Computed values

compound; space group; case; functional; remark; surface energy [J/m²]
Ag(HF)(NO3); P212121; (102) surface; r2SCAN; -; 0.2
KLa4AlTi2O12; P4/mmm; (001) surface; r2SCAN; may be polar; 1.7
TlAlTe2; I-42d; (110) surface; r2SCAN; -; 0.3
potassium sodium titanium telluride (KNaTi2Te4); P-3m1; (10-10) face; r2SCAN; -; 0.3